DFT results

* Hf12Nb37Ge23 [Pm]: r2SCAN volumetric mass density 9.44 g/cm^3, energy relative to the most stable decomposition products 22 meV per atom, energy of cohesion 6.16 eV atom⁻¹, DOS(E_F) 0.36 per eV per atom
* Y16CuGa15O48 [P-1]: r²SCANh volumetric mass density 6.30 g/cm^3, energy relative to the most stable decomposition products 33 meV per atom